First-principles data

With r2SCAN-D4//ωB97X-D3(BJ), we obtain for gaseous iPrNH2 (name: isopropylamine) an adiabatic ionization energy of 8.37 eV.